Calculated properties

beta-KSiH₃ (No. 62) was studied in r2SCAN+rVV10, where its formation energy per atom equals -0.20 eV/atom.

Within r2SCAN+U, SrV2O6 (C2/c) is found to have a formation energy per atom of -2.67 eV/atom.